Calculated properties

| compound | symmetry | case | theory | remark | result |
|---|---|---|---|---|---|
| Sc₀.₉Ti₀.₁O₁.₅₅ on 4H-SiC | - | - | r2SCAN meta-GGA | a learned potential made the glass | density ρ of the insulating film 3.696 g/cm³; high-frequency dielectric constant of the insulator 4.260 |
| cesium tetrafluoroarsenate(III) | P2₁ | - | r2SCAN meta-GGA | - | upper bound on the polarization switching barrier 20.0 meV/atom; upper bound on the polar well depth 9.9 meV/atom; energy difference ΔE (non-polar reference minus polar structure) 9.9 meV/atom |
| monoclinic aluminium niobate | C2/m | tungsten atom occupying a niobium lattice site | r2SCAN with HSE06 band edges | - | luminescence band width at 300 K for capture of a hole by the defect with charge 0 0.70 eV |
| HfCr₂MnS₆ | R3 | - | r2SCAN meta-GGA | - | magnetic ordering (Curie) temperature 105 K; mean-field estimate of the ordering temperature 171 K; Curie–Weiss temperature -107 K; energy span of the magnon dispersion 40 meV; stiffness constant D in the magnon dispersion E = Dq² 457 meV Å²; micromagnetic exchange stiffness 0.98 pJ/m |